crystal  space group  case  method  remark  isotropic hyperfine coupling constant of ¹⁷⁷Hf [MHz]  dipolar ¹⁷⁷Hf hyperfine coupling constant T (A∥ = a_iso + 2T) [MHz]
m-HfO2  -  (Nb_{Hf} + Mg_{Hf}) complex, charge -2, spin 1/2, about C1 symmetry, nucleus: Hf with 7 O at 2.05 to 2.25 Å, 3.39 Å from the atom with the most spin  r2SCAN on HSE06 geometries  hardly checked against measurements for such a metal; the isotropic part lacks core polarization  3.67  0.53
HfO4Zr  Pc, #7  (V_{O} + Mg_{Hf}) complex, polar orthorhombic phase, Hf and Zr in alternate (001) planes, charge +1, spin 1/2, on the O site with 2 Hf and 1 Zr at a mean 2.11 Å, about C1 symmetry, nucleus: Hf with 7 O at 2.03 to 2.28 Å, 3.16 Å from the atom with the most spin  DD-PBE0 on HSE06 geometries  this charge is never the stable one; the isotropic part lacks core polarization  -0.95  0.16
hafnon (HfO4Si)  -  point defect Ni_{Hf}, charge 0, spin 1, about C1 symmetry, nucleus: Hf with 8 O at 2.08 to 2.29 Å, 3.28 Å from the atom with the most spin  PBEsol on HSE06 geometries  hardly checked against measurements for such a metal; the isotropic part lacks core polarization  -2.10  0.10
alpha-quartz O2Si  -  (Sn_{Si} + Hf_{Si}) complex, charge +1, spin 1/2, about C1 symmetry, nucleus: Hf with 6 O at 1.89 to 2.76 Å, part of the defect, 2.28 Å from the atom with the most spin  PBEsol on HSE06 geometries  the isotropic part lacks core polarization  -22.2  -0.22
bixbyite In2O3  Ia-3  Hf on In's site next to Zn on In's site, charge +1, spin 1/2, on the In site with 6 O at a mean 2.19 Å and the In site with 6 O at a mean 2.19 Å, about C1 symmetry, nucleus: Hf with 6 O at 2.04 to 2.20 Å, part of the defect, 5.07 Å from the atom with the most spin  r2SCAN on HSE06 geometries  a lower, rearranged state exists; the isotropic part lacks core polarization  -0.88  0.04
alpha-Al2O3  R-3c  Hf on Al's site next to La on Al's site, charge +2, spin 1/2, about C1 symmetry, nucleus: Hf with 6 O at 1.99 to 2.08 Å, part of the defect, 5.39 Å from the atom with the most spin  HSE06  the isotropic part lacks core polarization  -0.28  0.02